Computed values

monoclinic hafnium(IV) oxide (space group P2_1/c), complex of a S-for-O substitution and a Mg-for-Hf substitution, charge +1, spin 1/2, on the O site with 3 Hf at a mean 2.08 Å, about C1 symmetry, nucleus: O with 1 S at 1.61 Å, 2 Hf at 2.15 to 2.31 Å and 1 Mg at 2.47 Å, 1.61 Å from the atom with the most spin by hybrid DFT (HSE06) (remark: this charge is never the stable one) -> spin-up minus spin-down p occupation in the atom's PAW sphere 0.090 electrons
corundum (aluminum(III) oxide), complex of a N-for-O substitution and a F-for-O substitution, charge -1, spin 1/2, about C1 symmetry, nucleus: N with 4 Al at 1.83 to 1.90 Å, part of the defect, 3.24 Å from the atom with the most spin by hybrid DFT (HSE06) (remark: this charge is never the stable one) -> spin-up minus spin-down p occupation in the atom's PAW sphere 0.008 electrons